## TiNbO4 (010) surface (Cmmm, no. 65), 10.1 Å thin film
RPBE results
remark: doubtful: it includes the strain energy of another functional's geometry
γ_surf: 0.37 J/m^2

## LiAg2Cd (110) surface (Fm-3m, no. 225), 9.4 Å thin film
DFT (PBE) results
γ_surf: 0.68 J/m^2

## K4ZnAs2 (11-20) surface (R-3m, no. 166), 14.2 Å thin film
RPBE results
remark: doubtful: it includes the strain energy of another functional's geometry
γ_surf: 0.25 J/m^2

## HfSnO4 (100) surface (Cmmm, no. 65), 6.8 Å thin film
r2SCAN meta-GGA results
γ_surf: 1.03 J/m^2

## Ti2AgCu (110) surface (P4mm, no. 99), 6.7 Å thin film
DFT (PBEsol) results
γ_surf: 1.95 J/m^2

## Y2Hf2O7 (C2/m), (010) surface, 9.4 Å film
MACE-MPA-0 (machine-learned potential) results
γ_surf: 1.26 J/m^2

## Mg2CdO3 (110) surface (I4/mmm, no. 139), 6.7 Å thin film
DFT (PBE) results
remark: doubtful: it includes the strain energy of another functional's geometry
γ_surf: 0.44 J/m^2

## AlTaO4 (aluminum tantalate) (Pbcn, no. 60), (010) surface plane, 16.9 Å thin film
MACE-MPA-0 (machine-learned potential) results
γ_surf: 1.06 J/m^2

## SiC (P-6m2), (11-20) surface, 10.8 Å film
SCAN results
remark: doubtful: it includes the strain energy of another functional's geometry
γ_surf: 2.04 J/m^2
lab value: SiC (phase not stated): mean surface energy = 2.8 J/m² (ceramic)

## YTeF (100) surface (P4/nmm, no. 129), 10.1 Å thin film
PET-MAD-S 1.6 (machine-learned potential) results
γ_surf: 0.70 J/m^2

## CdMnZnTe3 (Imm2), (010) surface, 8.8 Å film
DFT (PBEsol) results
γ_surf: 0.33 J/m^2

## W2Mo (110) surface (Cmme, no. 67), 3.8 Å thin film
DFT (PBEsol) results
remark: doubtful: it includes the strain energy of another functional's geometry
γ_surf: 3.65 J/m^2

## NbMo2 (0001) surface (P-3m1, no. 164), 11.2 Å thin film
PET-OMAD-S (machine-learned potential) results
γ_surf: 3.22 J/m^2

## Co6Pd (C2/m), (100) surface, 3.9 Å film
DFT (PBEsol) results
γ_surf: 3.00 J/m^2

## CaC2-type barium peroxide (001) surface, 3.5 Å thin film
PW91 results
γ_surf: 0.30 J/m^2

## Sc3RuC4 (Immm), (100) surface, 4.9 Å film
MACE-MPA-0 (machine-learned potential) results
γ_surf: 1.79 J/m^2

## GeSiO4 (P21), (001) surface, 21.1 Å film
DFT (PBEsol) results
γ_surf: 1.58 J/m^2

## IrCoSi2 (100) surface (P2_1, no. 4), 9.2 Å thin film
PET-OMat-S+D3(BJ) (machine-learned potential) results
γ_surf: 2.82 J/m^2

## Ga2AlAs3 (100) surface (Imm2, no. 44), 6.1 Å thin film
PBEsol+D3(BJ) results
remark: doubtful: it includes the strain energy of another functional's geometry
γ_surf: 1.05 J/m^2

## Pb5Se4Te (110) surface (C2/m, no. 12), 8.2 Å thin film
r2SCAN meta-GGA results
remark: doubtful: it includes the strain energy of another functional's geometry
γ_surf: 0.40 J/m^2

## WGeSi (110) surface (I4mm, no. 107), 11.5 Å thin film
DFT (PBEsol) results
γ_surf: 2.26 J/m^2

## C1b NiMnSb (110) surface, 8.2 Å thin film
SevenNet-l3i5 (machine-learned potential) results
γ_surf: 1.21 J/m^2

## GaAlN2 (11-20) surface (P3m1, no. 156), 9.4 Å thin film
DFT (PBE) results
remark: doubtful: it includes the strain energy of another functional's geometry
γ_surf: 2.01 J/m^2

## rutile vanadium dioxide (100) surface (P4_2/mnm, no. 136), 6.8 Å thin film
r2SCAN meta-GGA results
remark: doubtful: it includes the strain energy of another functional's geometry
γ_surf: 0.85 J/m^2

## Sn2Si3C2Ge3 (11-20) surface (R3m, no. 160), 3.7 Å thin film
r2SCAN meta-GGA results
remark: doubtful: it includes the strain energy of another functional's geometry
γ_surf: 0.52 J/m^2

## Ga3AlAs4 (11-20) surface (P3m1, no. 156), 8.0 Å thin film
PET-OMat-S (machine-learned potential) results
γ_surf: 0.52 J/m^2

## Pt4GeSi (010) surface (C2/m, no. 12), 8.0 Å thin film
DFT (PBEsol) results
remark: doubtful: it includes the strain energy of another functional's geometry
γ_surf: 1.83 J/m^2

## CoNiSi2 (100) surface (Pmn2_1, no. 31), 7.9 Å thin film
vdW-DF-C09 results
remark: doubtful: it includes the strain energy of another functional's geometry
γ_surf: 2.59 J/m^2

## WAl2 (100) surface (Cmmm, no. 65), 7.3 Å thin film
DFT (PBE) results
remark: doubtful: it includes the strain energy of another functional's geometry
γ_surf: 1.72 J/m^2

## Ga5P3As2 (I-4m2), (100) surface, 7.9 Å film
r2SCAN meta-GGA results
remark: doubtful: it includes the strain energy of another functional's geometry
γ_surf: 0.81 J/m^2

## Mn2SiGe (100) surface (P2_1, no. 4), 9.1 Å thin film
PET-OMat-S (machine-learned potential) results
γ_surf: 1.45 J/m^2

## SnGeTe2 (P4/mmm), (110) surface, 12.2 Å film
DFT-LDA results
remark: doubtful: it includes the strain energy of another functional's geometry
γ_surf: 0.32 J/m^2